Computed values

Calculations on La₂NiO₃(O₂) [Cc] with r²SCAN+U yield a density of 6.71 g/cm³ and an energy above competing phases of 110 meV/atom.

With r²SCAN+rVV10, we obtain for MgSO3·5H2O [P1] a density of 2.00 g/cm³, an energy above competing phases of 38 meV/atom and a cohesive energy of 3.87 eV/atom.

Calculations on CaBi₂ZrS₆ [C2/m] with r²SCAN yield a density of 4.59 g/cm³, an energy above competing phases of 22 meV/atom and a cohesive energy of 4.23 eV/atom.

Calculations on NbCrCo₂ [Fm-3m] with r²SCAN yield a density of 8.28 g/cm³, an energy above competing phases of 23 meV/atom, a cohesive energy of 4.88 eV/atom and a states at Fermi level of 0.63 per eV per atom.

With r²SCAN, we obtain for ordered Mn₄In₀.₅Ga₀.₅ [I4/mmm] a density of 6.74 g/cm³, an energy above competing phases of 15 meV/atom, a cohesive energy of 3.17 eV/atom and a states at Fermi level of 0.60 per eV per atom.

With r²SCANh, we obtain for Li₂Ni₅MnO₈ [P4₁22] a density of 5.80 g/cm³ and an energy above competing phases of 33 meV/atom.

With r²SCANh, we obtain for KNaMo2O6 [P4/mmm] a density of 4.99 g/cm³ and an energy above competing phases of 27 meV/atom.

With r²SCAN+rVV10, we obtain for ZnGa₂As₂ [Pmm2] a density of 5.58 g/cm³, an energy above competing phases of 88 meV/atom, a cohesive energy of 3.04 eV/atom and a states at Fermi level of 0.12 per eV per atom.

Calculations on LiVN₂ [Pna2₁] with r²SCAN yield a density of 3.18 g/cm³ and a cohesive energy of 4.97 eV/atom.

With r²SCAN, we obtain for SrLaAl [P2₁/m] a density of 3.86 g/cm³, an energy above competing phases of 22 meV/atom, a cohesive energy of 3.39 eV/atom and a states at Fermi level of 0.58 per eV per atom.

Calculations on GaAlBN₃ [Pmm2] with r²SCAN yield a density of 3.52 g/cm³, an energy above competing phases of 249 meV/atom and a cohesive energy of 5.47 eV/atom.

With r²SCAN+U, we obtain for YNiCoO₄ [P2₁/m] a density of 5.91 g/cm³.